Calculated properties

With HSE06, we obtain for the Be_Al-V_N associate in wurtzite aluminum nitride in P63mc (charge +1, spin 1/2, about Cs symmetry, nucleus: N with 4 Al at 1.85 to 1.91 Å, 1.85 Å from the atom with the most spin, mean of 2 alike) a net p spin on the atom (in its PAW sphere) of 0.018 electrons.
Calculations on Hf located at the Σ7 (321)[-111] symmetrical tilt grain boundary in body-centred cubic Mo (substituting for Mo 2.0 Å from the boundary plane, one solute atom per 0.93 nm²) with r2SCAN (remark: this method missed its lab check) yield a segregation energy from a substitutional site in bulk Mo (negative if bound) of 0.11 eV.
With RPBE//rev-vdW-DF2, we obtain for H2O(ad) + O(ad) → 2 OH(ad) on NiAl(100) (Al termination) (remark: not checked against measurements) a reaction energy (each species adsorbed separately) of -1.03 eV.
Calculations on the reaction Ir(C2H4)2(acac)* → Ir(C2H4)(acac)* + C2H4* on Ir(211) precovered with 4.4 Al per nm² (1.82 nm² cell, acac: acetylacetonate) with harmonic transition-state theory on rev-vdW-DF2 (remark: this method missed its lab check on clean surfaces' barriers; DFT didn't follow the whole path; may be too fast, as any rise to the separated fragments isn't counted) yield a log10 of the reaction probability per collision from the gas (300 °C) of 0.0.
Calculations on O interstitial near the interface of noncrystalline SiO2 on noncrystalline InGaZnO4 (model 2) (4.0 Å into the amorphous InGaZnO4 from interface 2, bonded to 2 In + 1 Zn at charge +2, bonded to 2 In + 1 Zn at charge -2, Fermi level at the VBM of amorphous InGaZnO4, against O2 molecules) with r2SCAN (remark: one site in one model; the defect moves or rebonds away from this site; not converged with the cell's size; its depth differs with its charge; not checked against measurements) yield a formation energy (charge -1) of 1.74 eV.
Calculations on substitutional Co on the Mo site next to Se vacancy in freestanding 2H-MoSe2 monolayer with dielectric-dependent range-separated hybrid r2SCAN (remark: such values missed their lab check) yield a transition level above valence band (+1/0) of 0.65 eV, a transition level below conduction band (+1/0) of 1.79 eV, a transition level relative to the vacuum level (+1/0) of -5.34 eV, a transition level above valence band (0/-1) of 1.55 eV, a transition level below conduction band (0/-1) of 0.88 eV and a transition level relative to the vacuum level (0/-1) of -4.43 eV.
Calculations on an ordered monolayer of the thiol C10H5F17S (R-SH → RS* + ½ H2, R = 1H,1H,2H,2H-perfluorodecyl) on clean nickel (111) surface (2.75 molecules per nm², 1 per cell) with rev-vdW-DF2 (remark: this kind of calculation missed its lab check; such tilts were far too large) yield a tilt of the tails from the surface normal of 47 degrees.
With HSE06-D3(BJ)//r2SCAN+rVV10, we obtain for the reaction O-SiH2I* + O → O-SiHI* + OH (hydrogen abstraction by a radical; following O-H* + SiH2I2 → O-SiH2I* + HI; the grafted Si is bonded to one O of the surface) on (101) face of α-cristobalite (SiO2) bearing 4.9 single silanols (≡Si–OH) per square nanometre (1.63 nm² cell) a computed gap of the thin slab with its surface states (before the step) of 6.28 eV, a highest occupied level of the slab (before the step, relative to vacuum) of -7.59 eV, a lowest unoccupied level of the slab (before the step, relative to vacuum) of -1.31 eV, a computed gap of the thin slab with its surface states (after the step, with any gaseous product gone) of 2.79 eV, a highest occupied level of the slab (after the step, with any gaseous product gone, relative to vacuum) of -6.14 eV and a lowest unoccupied level of the slab (after the step, with any gaseous product gone, relative to vacuum) of -3.35 eV.
With r2SCAN+rVV10, we obtain for the ligand transfer F* + SiCl3(CH3) → Cl* + SiFCl2(CH3), which hands Cl to a top In atom (originally bonded to 6 F) on InF3(01-12) surface (1.17 nm² cell) a zero-point correction to the activation barrier (from the adsorbed state) of -0.01 eV, a zero-point correction to the transition-state energy (relative to the separated reactants) of 0.01 eV, a zero-point correction to the adsorption energy before reaction of 0.03 eV and a zero-point correction to the reaction energy (from the separated reactants to the separated products) of 0.01 eV.
Calculations on a recoiling N atom in GaN in P63mc (wurtzite structure, bonded to 4 Ga, 192-atom cell at 0 K, kicked about 3° off the line of one of its bonds, towards that neighbour, 3° from pointing at a bonded neighbour, 71° from the c axis, on a line that passes 0.1 Å from the Ga atom 1.9 Å ahead, one trajectory after a recoil of 29.7 eV) with r2SCAN molecular dynamics yield a potential energy over the perfect crystal's (at 2.78 fs) of 6.26 eV, a potential energy over the perfect crystal's (at 3.92 fs) of 15.23 eV, a potential energy over the perfect crystal's (at 5.14 fs) of 24.74 eV, a potential energy over the perfect crystal's (at 8.18 fs) of 8.23 eV, a potential energy over the perfect crystal's (at 11.39 fs) of 1.19 eV and a potential energy over the perfect crystal's (at 17.54 fs) of 4.79 eV.
With LAK on r2SCAN geometries, we obtain for an O atom (bonded to 2 In and 2 Zn; 3.24 Å from the defect) at an O vacancy holding one H (charge +1; as H on metal; the missing O was bonded to 2 In and 2 Zn; nearest metals In at 1.9 Å, Zn at 2.0 Å, Zn at 2.2 Å, In at 3.0 Å and Ga at 3.0 Å) in amorphous oxide with a metal composition of In:Ga:Zn = 1:1:4 (remark: such values missed their lab check; a learned potential made the glass) a quadrupole coupling C_Q of ¹⁷O of -2.24 MHz.
With PBEsol, we obtain for 2D SiGeSe2 (SnS prototype), top Si+Se, bottom Ge+Se (relaxed from a polar start) (remark: not checked against measurements; another form is lower than the polar one) an effective charge of a metal atom over its polar displacement of 5.9 e.
With HSE06, we obtain for a Si vacancy plus 4 H atoms near the interface of Si2N2O on an Si(001) substrate (3.5 Å into the Si from interface 1) (remark: one site in one model) a net spin moment (charge state 0) of 0.00 μB.
With transition-state theory with Eckart tunneling on PW6B95-D3(BJ)//ωB97X-D3(BJ), we obtain for the gas-phase protolysis MoH2(EtCp)2 + N2H4 → MoH(NH2NH)(EtCp)2 + H2 (remark: the same calculation in ωB97M-V missed its lab check on rates) a log10 of the rate constant in cm³ molecule⁻¹ s⁻¹ (100 °C, high-pressure limit) of -48.9, a log10 of the rate constant in cm³ molecule⁻¹ s⁻¹ (200 °C, high-pressure limit) of -41.7, a log10 of the rate constant in cm³ molecule⁻¹ s⁻¹ (300 °C, high-pressure limit) of -37.0 and a log10 of the rate constant in cm³ molecule⁻¹ s⁻¹ (400 °C, high-pressure limit) of -33.7.
With binary-encounter-Bethe (BEB) theory on G0W0 levels//ωB97X-D3(BJ), we obtain for gaseous TeMe(SiH3) (name: methyl(silyl)tellurium) (remark: not checked against measurements) a total electron-impact ionization cross section at 70 eV of 13.6 Å², a total electron-impact ionization cross section at 100 eV of 12.5 Å², a total electron-impact ionization cross section at 200 eV of 9.15 Å², a total electron-impact ionization cross section at 500 eV of 5.04 Å² and a total electron-impact ionization cross section at 1000 eV of 2.97 Å².
With r2SCAN on r2SCAN+rVV10 geometries, we obtain for one Ne atom in non-crystalline MgSiO3 (at one cell's bottleneck, in a ring of 3 Mg, 3 Si and 6 O atoms, centred 1.6 Å from the nearest atom of the undisturbed glass, closest contact Ne to Mg 2.13 Å) (remark: not checked against measurements; a learned potential made the glass) a barrier to permeation (highest point of the easiest path through the glass, relative to the free gas) of 2.03 eV and a barrier to diffusion (highest point of the easiest path through the glass, relative to the lowest site) of 2.04 eV.
With r2SCAN+rVV10, we obtain for the etch step *Al + *OH + HI(g) → *Al-I + H2O(g) (HI turning OH into H2O) on hydroxylated (0001) surface of α-Al2O3, with terminal and bridging OH at 5.1 and 5.1 nm⁻² respectively (1.37 nm² cell) (remark: the saddle covers only a later part of the step; the saddle may be that of another motion) a Al-I distance at the transition state (a bond that the reaction forms) of 3.61 Å, a O-H distance at the transition state (a bond that the reaction forms) of 1.02 Å, a I-H distance at the transition state (a bond that the reaction breaks) of 2.23 Å and a O-Al distance at the transition state (a bond that the reaction breaks) of 1.86 Å.
With B2GP-PLYP-D3(BJ)//ωB97X-D3(BJ), we obtain for gaseous Co2(CO)8 (name: dicobalt octacarbonyl) (remark: not checked against measurements; the double hybrid and the other functionals disagree) an adiabatic electron affinity of 0.06 eV.
With ωB97X-D3(BJ), we obtain for the HfF4 + SiH2I2 → HfF3I + SiH2FI TS (ligand exchange, gas phase) (singlet path) a Si-F distance (forming bond) of 1.80 Å and a Si-F Mayer bond order (forming bond) of 0.60.
With r2SCAN on HSE06 geometries, we obtain for the F_O-Si_Hf associate in m-hafnium oxide (charge 0, spin 1/2, on the O site with 3 Hf at a mean 2.08 Å, about C1 symmetry, nucleus: O with 1 Si at 1.72 Å and 2 Hf at 2.12 to 2.13 Å, 1.72 Å from the atom with the most spin) (remark: the sign means little, as η is near 1) a quadrupole coupling eQVzz/h of ¹⁷O of -2.39 MHz.
With transition-state theory on rev-vdW-DF2//r2SCAN+rVV10, we obtain for the reaction NH3(g) → NH2* + H* (dissociative adsorption; NH2 goes to the Ge adatom and H to the Ge rest atom) at an adatom and the nearest rest atom (bare Ge and bare Ge) on clean Ge(111) 2×2 surface with Ge adatoms (1.66 nm² cell) (remark: r2SCAN+rVV10 missed its lab check on barriers) a log10 of the rate of crossing the barrier in s⁻¹ (from the gas at 1 Torr, per free site, 300 °C) of -1.7, a log10 of the rate of crossing the barrier in s⁻¹ (from the gas at 1 Torr, per free site, 400 °C) of -1.1, a log10 of the rate of crossing the barrier in s⁻¹ (from the gas at 1 Torr, per free site, 500 °C) of -0.7, a log10 of the rate constant of crossing the barrier in s⁻¹ (from the adsorbed state, 300 °C) of 5.3, a log10 of the rate constant of crossing the barrier in s⁻¹ (from the adsorbed state, 400 °C) of 6.2 and a log10 of the rate constant of crossing the barrier in s⁻¹ (from the adsorbed state, 500 °C) of 6.9.
With HSE06-D3(BJ)//r2SCAN+rVV10, we obtain for the reaction C2H5* → H* + C2H4(g) (β-hydride elimination; the group's β H atom goes to a surface As atom that is bonded to its site) at two atoms of one trimer (As-C2H5 and bare As) on otherwise clean InAs(111)B-2×2 (1.92 nm² cell) (remark: not checked against measurements; other bonds change too; the surface rearranged as it relaxed) a reaction energy (to the separated products) of 1.21 eV, a reaction energy (to the adsorbed products, before desorption) of 0.91 eV and a desorption energy of the gaseous product of 0.30 eV.
With LDA on r2SCAN+rVV10 geometries, we obtain for a free-standing (101) film of 8 cation layers cut from polar orthorhombic (Pca21) Hf0.5Zr0.5O2 (polar axis c, Hf and Zr in alternate planes, with 1 × (O replaced by 2 Cl) on each face per 37 Å² cell) (remark: not checked against measurements; it may have no barrier to the lower form; only metastable) a vacuum level at the polarization's positive face minus that at its negative face of -1.62 eV.
With G0W0@ωB97X-D3(BJ)//ωB97X-D3(BJ), we obtain for gaseous TeO2(OH) (name: hydroxodioxotellurium) (remark: not checked against measurements) a binding energy of occupied level 1 (counted from the highest, with levels of like energy grouped) of 10.8 eV, a binding energy of occupied level 2 (counted from the highest, with levels of like energy grouped) of 11.2 eV, a binding energy of occupied level 3 (counted from the highest, with levels of like energy grouped) of 12.4 eV, a binding energy of occupied level 4 (counted from the highest, with levels of like energy grouped) of 12.4 eV, a binding energy of occupied level 5 (counted from the highest, with levels of like energy grouped) of 12.6 eV and a binding energy of occupied level 6 (counted from the highest, with levels of like energy grouped) of 12.9 eV.
With ωB97M-V/C-PCM//B3LYP-D4, we obtain for the aqueous reaction S(O)2(OH)(OOH) + SiH2(OH)(SbH2) → H2SO4 + SiH2(OH)(OSbH2) (undissociated molecules at 1 mol/L in pure water, no explicit solvent) (remark: checked against only a few measurements) a Gibbs energy of reaction at 25 °C of -436.5 kJ/mol.
Calculations on the Be_Ga-Si_Ga associate in beta-gallium oxide (charge 0, at a 4-fold site of Ga, C1 symmetry, local vibrational mode: the 3rd highest of 4) with RPBE at r2SCAN's lattice (remark: its lab check passed, but had no case like this; may lie within the host's longitudinal optical band) yield a harmonic wavenumber of 818 cm-1.
With RPBE//rev-vdW-DF2, we obtain for SiH3CH3* ⟶ CH3* + SiH3* on Ni/Si-terminated NiSi(111) with an iPr-amd areal density of 1.3 per nm² (1.54 nm² cell, iPr-amd: N,N'-diisopropylacetamidinate) (remark: not checked against measurements; an adsorbed state may be short-lived) a reaction energy (each species adsorbed separately) of -0.65 eV.
With harmonic transition-state theory on optB88-vdW//rev-vdW-DF2, we obtain for the reaction N2H4* → 2 NH2* on Ru(0001) precovered with 2.9 tmm per nm² (1.02 nm² cell, tmm: trimethylenemethane) (remark: the same calculation in rev-vdW-DF2 missed its lab check on clean surfaces' barriers) a log10 of the forward rate constant in s⁻¹ (200 °C) of 10.5, a log10 of the forward rate constant in s⁻¹ (300 °C) of 11.0, a log10 of the forward rate constant in s⁻¹ (400 °C) of 11.3 and a log10 of the backward rate constant in s⁻¹ (300 °C, per site at unit coverages) of -6.3.
Calculations on the product complex of the gas-phase ligand exchange TaHF4 + SiH4 → TaH2F3 + SiH3F (singlet) with ωB97M-V//ωB97X-D3(BJ) (remark: not checked against measurements) yield an enthalpy at 298 K relative to the separated reactants of 29.4 kJ/mol.
Calculations on an In atom (bonded to 6 O at 2.13 to 2.42 Å) in amorphous oxide with a metal composition of In:Ga:Zn = 1:1:2 (defect-free, quenched sample 7) with LAK on r2SCAN geometries (remark: such values missed their lab check, which had only other elements; a learned potential made the glass) yield a quadrupole coupling C_Q of ¹¹⁵In of 148 MHz.
Calculations on the gas-phase dissociative electron attachment e⁻ + YCp2H → YCpH⁻ + Cp with r2SCAN-D4//ωB97X-D3(BJ) (remark: not checked against measurements) yield a thermochemical threshold energy at 0 K of 3.75 eV.
Calculations on the bond scission of adsorbed CH2C(O)CCHCHC that gives CHC(O)CCHCHC* and H* on platinum (111) with harmonic transition-state theory on RPBE//rev-vdW-DF2 yield a log10 of the forward rate constant in s⁻¹ (200 °C) of 7.7, a log10 of the forward rate constant in s⁻¹ (300 °C) of 8.7, a log10 of the forward rate constant in s⁻¹ (400 °C) of 9.4 and a log10 of the backward rate constant in s⁻¹ (300 °C, per site at unit coverages) of 6.6.